Computed values

1. the reaction N2H4* → NH2NH* + H* on Mo(110) precovered with 1.1 PhMe per nm², 1.75 nm² cell: optB88-vdW//rev-vdW-DF2 (remark: not checked against measurements) ΔrE for separately adsorbed species -1.32 eV